Calculated properties

t-Hf$_{0.5}$Zr$_{0.5}$O$_2$:Ba (P42/nmc) with 3.12% Ba on the cation sublattice and 1.56% charge-compensating V_O on the O sublattice, epitaxially strained to the (111) plane of the polar phase at 0% biaxial strain, in its own lowest-energy orientation, single Zr$_{16}$Hf$_{15}$BaO$_{63}$ SQS / DFT (PBEsol) (remark: the same calculation in r2SCAN+rVV10 missed its lab check; the tetragonal cell is distorted, and is tetragonal only on average) / ΔE vs. polar Pca21 film 36.4 meV per formula unit
OH on C$_6$H$_6$-precovered Mo(321) (1.2 C$_6$H$_6$/nm²), lateral cell area: 1.67 nm² / rev-vdW-DF2 / q$_{Bader}$(ads) -0.61 e / adsorption-induced work function shift Δφ -0.02 eV / maximum harmonic vibrational wavenumber of the adsorbate 3601 cm⁻¹
one P atom on a free-standing trigonal-prismatic (1H) MoS$_2$ monolayer with one upper-plane S atom exchanged for O / RPBE-D3(0) on r²SCAN+rVV10 geometries (remark: r2SCAN+rVV10 missed the one such barrier measured; bonds of the sheet break open; a trap on the path costs more to leave; the atom probably desorbs more easily than it passes; partly strain, at r2SCAN+rVV10's lattice constant) / penetration barrier from the upper side, relative to the initially adsorbed state 3.40 eV / E$_b$ (from below, from the landing site) 3.45 eV
amorphous oxide with a metal composition of In:Ga:Zn = 2:3:1, O atom (bonded to 1 In, 1 Ga and 2 Zn; 3.20 Å from the defect) at an O vacancy with one H 3.9 Å away (charge -1; as H on metal; the missing O was bonded to 1 In, 2 Ga and 1 Zn; the metals nearest to the vacant site are Zn at 1.5 Å, Ga at 1.8 Å, Ga at 2.1 Å, Zn at 2.6 Å and In at 3.6 Å) / r2SCAN meta-GGA (remark: not checked against measurements; a learned potential made the glass; metals trap two of the electrons, and in HSE06 such forms are almost never as stable as charge +1; without the cell's charged background, about 0.2 eV higher per unit of positive charge; with the core hole its sign may differ) / O 1s binding energy shift without final-state effects, relative to the O average in the defect-free film 0.01 eV / initial-state O 1s core-level shift (CLS) from the same atom's binding energy in the pristine structure -0.03 eV
Nb diffusion along the coincidence-site-lattice interface between Cu(111) and β-Si$_3$N$_4$(0001), 9:1 surface unit cells, twist angle 0°, in-plane strain in Si$_3$N$_4$ of -0.3% and -0.3% / RPBE (remark: the same calculation in r2SCAN missed its lab check; an idealized interface) / E$_m$(Nb_Cu–V_Cu) along [-101] 1.26 eV / E$_m$(Nb_Cu–V_Cu) along [1-21] 1.26 eV
product complex of the vapor-phase ligand redistribution BBr$_3$ + Al(C$_2$H$_5$)$_3$ → BBr$_2$CH$_2$CH$_3$ + Al(C$_2$H$_5$)$_2$Br, S = 0 / ωB97X-D3(BJ) / B-Br internuclear distance for the bond broken in going from reactants to products 2.14 Å / B-Br Mayer bond order (bond broken by the reaction) 0.77 / Al-C internuclear distance for the bond broken in going from reactants to products 4.22 Å / Al-C Mayer bond order (bond broken by the reaction) 0.00 / r_B–C (bond formed during the reaction) 1.58 Å / B-C Mayer bond order (bond formed by the reaction) 1.20
h-BN in P63/mmc, N on B's site, at the measured lattice, charge +1, spin 1/2, about D3h symmetry, nucleus: B with 3 N at 1.44 to 1.46 Å, 5.0 Å from the atom with the most spin, mean of 6 alike / DD-PBE0 on HSE06 geometries / isotropic ¹¹B hyperfine coupling constant -0.41 MHz / axial part b of the boron-11 hyperfine tensor (where A∥ = a + 2b) 0.18 MHz / e²qQ/h for ¹¹B 3.71 MHz / integrated spin magnetization in the atom's Voronoi volume 0.000 electrons
Ru(0001)-(2×2)-O (hcp hollow, 1/4 ML), band of the bend of CH bonded to two C and Pt (mixed with the C-C stretch of CH bonded to two C and Pt; antisymmetric deformation of CH3 bonded to Pt; the highest in wavenumber of 5 such; one mode per cell) at the reacting site after the step Pt(MeCp)Me3 → C9H15Pt* + H* (Pt(MeCp)Me3 dissociates at a C-H bond of the ring's methyl), A$_{cell}$ = 1.0 nm² / rev-vdW-DF2 (remark: not checked against measurements; the product may have lower forms) / IR intensity per cell with the field normal to the surface 6.1 km/mol
indium zinc oxide (amorphous, 2 In per 1 Zn), O atom (bonded to 4 In; 2.98 Å from the defect) at an O vacancy (charge +2; the missing O was bonded to 3 In and 1 Zn; nearest metals In at 2.3 Å, In at 2.3 Å, In at 2.6 Å, Zn at 2.7 Å and In at 3.3 Å) / r2SCAN meta-GGA (remark: such values missed their lab check; a learned potential made the glass; includes a lasting rearrangement of the glass; the sign means little, as η is near 1) / ¹⁷O C_Q -1.23 MHz / asymmetry η$_Q$ of the quadrupole coupling tensor 0.93
the gas-phase dissociation Hf(OMe)4(SMe2) → Hf(OMe)4 + Me2S / r²SCAN-D4//ωB97X-D3(BJ) (remark: not checked against measurements) / bond dissociation energy D_0 0.43 eV
amorphous Ga2O3, Ga atom (with a share of the trapped electrons; neighbours O at 1.88, 1.91 and 1.94 Å; nearest metal Ga at 2.50 Å; 1.63 Å from the defect) at an O vacancy (charge 0; the missing O was bonded to 3 Ga; nearest metals Ga at 1.5 Å, Ga at 1.6 Å, Ga at 2.1 Å, Ga at 3.2 Å and Ga at 3.4 Å) / HSE06 ΔSCF on r²SCAN geometries (remark: not checked against measurements; a learned potential made the glass) / Ga 2p core-level shift (CLS) from the mean Ga binding energy in the pristine film -0.43 eV
sapphire (aluminum oxide), interstitial Rh atom, most stable geometry for each charge state / r2SCAN meta-GGA (remark: the supercell may bias an open shell's anisotropy; not checked against measurements) / lowest principal value of the force dipole tensor at defect charge q = +1, Fermi level at the top of the valence band (positive when it dilates the crystal) 22.7 eV / middle eigenvalue of the elastic dipole tensor, charge state +1, E$_F$ at the valence band maximum (positive for lattice expansion) 22.7 eV / largest principal elastic dipole component, q = +1, Fermi level referenced to and set at the VBM (positive sign for lattice dilation) 36.3 eV
a Si vacancy near the interface of nitrided SiO2 on Si(110), 2.7 Å into the Si from interface 1, at a site bonded to 4 Si, Fermi level at the VBM of Si, against Si / r2SCAN meta-GGA (remark: one site in one model; a nearby site is lower; a lower state of another sort isn't counted; not checked against measurements) / formation energy for a defect charge of -2 4.90 eV
isolated tin adatom on an unsupported phosphorene monolayer / rev-vdW-DF2 / favored charge state with the Fermi energy at the gap centre 0.00 e
ferroelectric lithium tantalate in R3c, #161, Ag replacing Ta / DD-RSH-CAM / ZPL (e⁻ capture at q = -2) 3.52 eV / reorganisation energy λ for electron capture by a centre of charge -2 1.19 eV / mean phonon energy E$_{ph}$ for capture of an electron by the -2 charge state 85 meV / HR factor S, lower limit (e⁻ capture, charge state -2) 14.0 / classical barrier for nonradiative electron capture in the -2 charge state 1.14 eV / emission peak energy for radiative electron capture in charge state -2 2.33 eV
wurtzite aluminum nitride, defect pair of a N vacancy and Li replacing Al, q = +2, S = 1/2, approximate Cs symmetry / r²SCAN on HSE06 geometries / total net spin on aluminum atoms 0.00 electrons / total net spin on lithium atoms 0.03 electrons / total net spin on nitrogen atoms 0.98 electrons
the reaction Co(acac)2* → Co(CH3C(O)CHC(CH2)O)(acac)* + H* on Si-terminated CoSi2(111) precovered with 8.1 H per nm², 1.49 nm² cell, acac: acetylacetonate / harmonic transition-state theory on RPBE//rev-vdW-DF2 (remark: the layer has a lower arrangement that the search missed; may be too fast, as any rise to the separated fragments isn't counted) / log10 of the reactive sticking coefficient at 300 °C, neglecting site blocking by the layer -17.1
the gas-phase abstraction Ir(Me-amd)(CO)2 + CH3 → Ir(CH3NC(CH2)NCH3)(CO)2 + CH4, Me-amd: N,N'-dimethylacetamidinate / transition-state theory with Eckart tunneling on r²SCAN-D4//ωB97X-D3(BJ) (remark: not checked against measurements) / log10 rate constant (cm3 molecule-1 s-1, 100 °C, high-P limit) -16.2 / log10 rate constant (cm3 molecule-1 s-1, 200 °C, high-P limit) -15.7 / log10 rate constant (cm3 molecule-1 s-1, 300 °C, high-P limit) -15.3 / log10 rate constant (cm3 molecule-1 s-1, 400 °C, high-P limit) -15.0
amorphous In$_2$O$_3$ (a-In$_2$O$_3$), O atom (of a hydroxyl; neighbours In at 2.17 Å (which has 4 O), In at 2.19 Å (6 O); H at 0.975 Å; 0.97 Å from the defect) at interstitial H (charge -1; as a hydroxyl; nearest metals In at 2.5 Å, In at 2.6 Å, In at 2.7 Å, In at 2.9 Å and In at 3.0 Å) / HSE06 on r²SCAN geometries (remark: such values missed their lab check; a learned potential made the glass; it may ionize in a larger cell; metals trap two of the electrons, and in HSE06 such forms are almost never as stable as charge +1) / ¹⁷O C_Q -5.60 MHz / asymmetry η$_Q$ of the quadrupole coupling tensor 0.28
hexagonal lanthana, Co replacing La, charge +1, spin 5/2, about C3v symmetry, nucleus: La with 7 O at 2.32 to 2.72 Å, 3.35 Å from the atom with the most spin, mean of 3 alike / HSE06 hybrid DFT (remark: hardly checked against measurements for such a metal; the isotropic part lacks core polarization) / principal ¹³⁹La hyperfine coupling of smallest magnitude 5.71 MHz / lanthanum-139 principal hyperfine constant A$_2$ (second largest in magnitude) 6.16 MHz / largest-magnitude principal value of the ¹³⁹La hyperfine tensor 11.7 MHz
borophosphosilicate glass with three B and two P to 14 Si (modelled as Si28B6P4O75), reaction Si-O + CH3OH → Si-OCH3 + H-O of one molecule with one Si-O bond, at one 1.62 Å bond picked as typical, with the attacked Si bonded to 4 O, and the leaving O to 2 Si at an angle of 143° to the bond / PBE0-D3(BJ) on r²SCAN+rVV10 geometries (remark: the glass is a bond-switching model) / theoretical E$_g$(Γ) before the molecule arrives 7.73 eV / theoretical E$_g$(Γ) of the cell in the reactant complex 7.15 eV / theoretical band gap E$_g$ at Γ for the transition structure 7.78 eV / theoretical cell bandgap at the Γ point after the reaction 7.77 eV
(0001) face of beta-Si$_3$N$_4$ carrying 6.0 NH$_2$ sites and 6.0 NH sites per nm², band of the antisymmetric N-H stretch of weakly hydrogen-bonded NH2 bonded to Si (5 modes per cell) at the reacting site after the step N-H* + MoF6 → N-MoF5* + HF, A$_{cell}$ = 1.5 nm² / DFT (PBEsol) (remark: not checked against measurements; other bonds also changed, which the equation doesn't show; the product may have lower forms; rough, from few k-points) / in-plane IR intensity per cell (x + y) 470 km/mol
cubic SrTiO3 in Pm-3m, Pd on Sr's site / DD-RSH-CAM / distance between Pd and its nearest neighbor O in the +2 charge state 1.85 Å / displacement of Pd from the lattice site in charge state +2 1.06 Å / distance between Pd and its nearest neighbor O in the +1 charge state 2.04 Å / displacement of Pd from the lattice site in charge state +1 0.99 Å / distance between Pd and its nearest neighbor O in the 0 charge state 2.00 Å / displacement of Pd from the lattice site in charge state 0 1.53 Å
antipolar Pbca Hf$_{0.5}$Zr$_{0.5}$O$_2$ (211) slab in vacuum (5 cation layers), orientation given for a 10.0 Å × 5.2 Å × 5.1 Å cell, alternating hafnium and zirconium planes, biaxial strain ε = +3%, bare surfaces / PBEsol on r²SCAN+rVV10 geometries (remark: not checked against measurements) / E$_{rel}$ of the parent bulk at equal strain (ref. unstrained bulk m-phase, P21/c) 112.9 meV per cation
low-density SiO$_2$ glass, reaction Si-O + HCl → Si-Cl + H-O of one molecule with one Si-O bond, attack on Si bonded to 4 O, cleaving one typical 1.62 Å bond to O that bridges 2 Si at 129° / PBE0-D3(BJ) on r²SCAN+rVV10 geometries (remark: barely checked against measurements; the glass is a bond-switching model; probably about 0.2 eV too low, to judge by coupled cluster on molecules) / E(TS) − E(free molecule) − E(empty glass) 1.59 eV / E$_a$ (from the molecule's lowest state next to the bond) 1.86 eV
gallium zinc oxide (amorphous, 1 Ga per 5 Zn), Zn atom (bonded to 4 O; 3.82 Å from the defect) at interstitial H (charge +1; as a hydroxyl; nearest metals Zn at 2.5 Å, Zn at 2.6 Å, Zn at 2.6 Å, Zn at 2.7 Å and Zn at 2.7 Å) / r2SCAN meta-GGA (remark: not checked against measurements; a learned potential made the glass; includes a lasting rearrangement of the glass; without the cell's charged background, about 0.2 eV higher per unit of positive charge; with the core hole its sign may differ) / Zn 1s binding energy shift without final-state effects, relative to the Zn average in the defect-free film 0.12 eV / initial-state Zn 1s core-level shift (CLS) from the same atom's binding energy in the pristine structure 0.04 eV
a bilayer of α-In2Se3-type Al2Se3 (fourfold side down) on α-In2Se3-type Al2Se3 (fourfold side up) midway between AcBbA BcCaB and AcBbA CaAbC stacking, sites lettered from the bottom, anions in capitals / optB86b-vdW (remark: not checked against measurements; sensitive to the choice of valence shells) / total energy with respect to the AcBbA BcCaB configuration 14.12 meV per unit cell / perpendicular distance between facing atomic planes of neighbouring layers 3.398 Å
amorphous oxide with a metal composition of In:Ga:Zn = 3:1:1, O atom (bonded to 3 In; 2.66 Å from the defect) at interstitial H (charge -1; as H on metal; nearest metals In at 1.9 Å, In at 2.2 Å, Ga at 2.8 Å, Zn at 2.9 Å and In at 2.9 Å) / r2SCAN meta-GGA (remark: not checked against measurements; a learned potential made the glass; usually not the lowest form at this charge; without the cell's charged background, about 0.2 eV higher per unit of positive charge; with the core hole its sign may differ) / O 1s binding energy shift without final-state effects, relative to the O average in the defect-free film -0.16 eV / initial-state O 1s core-level shift (CLS) from the same atom's binding energy in the pristine structure -0.15 eV
gallium zinc oxide (amorphous, 2 Ga per 1 Zn), O atom (neighbours Ga at 1.83 Å (which has 4 O), Ga at 1.94 Å (5 O), Ga at 1.95 Å (4 O); 2.88 Å from the defect) at interstitial H (charge -1; as H on metal; nearest metals Ga at 1.6 Å, Zn at 2.5 Å, Zn at 3.0 Å, Zn at 3.1 Å and Zn at 3.2 Å) / LAK ΔSCF on r²SCAN geometries (remark: not checked against measurements; a learned potential made the glass; usually not the lowest form at this charge; without the cell's charged background, about 0.2 eV higher per unit of positive charge) / O 1s core-level shift (CLS) from the mean O binding energy in the pristine film -0.49 eV
amorphous In-Ga-Zn oxide (In:Ga:Zn = 5:1:3), O atom (bonded to 4 In; to 3 In without the defect; 3.59 Å from the defect) at an O vacancy holding one H (charge -1; as H on metal; the missing O was bonded to 3 In and 1 Zn; nearest metals In at 2.0 Å, In at 2.0 Å, Zn at 2.3 Å, In at 2.5 Å and In at 3.7 Å) / HSE06 on r²SCAN geometries (remark: such values missed their lab check; a learned potential made the glass; it may ionize in a larger cell; metals trap two of the electrons, and in HSE06 such forms are almost never as stable as charge +1) / ¹⁷O C_Q 3.35 MHz
monoclinic zirconium dioxide in P2$_1$/c, #14, defect pair of Si replacing Zr and C replacing O, charge -1, spin 1/2, on the O site with 4 Zr at a mean 2.21 Å, about C1 symmetry, nucleus: Si with 3 O at 1.66 to 1.73 Å and 1 C at 1.86 Å, part of the defect, 1.86 Å from the atom with the most spin / r²SCAN on HSE06 geometries (remark: this charge is never the stable one; the isotropic part lacks core polarization) / isotropic hyperfine interaction with the ²⁹Si nucleus 44.4 MHz / anisotropic ²⁹Si hyperfine constant b (A∥ = a + 2b) -1.48 MHz
Zn(C$_2$H$_4$)(C$_2$H$_5$) + OH abstraction channel of the gas-phase O + Zn(C$_2$H$_5$)$_2$ reaction / ωB97X-D3(BJ) / ΔS$_r$(T = 298 K, P = 1 bar) 25.3 J/(mol K) / reaction zero-point energy change ΔE$_{ZPE}$ -15.4 kJ mol⁻¹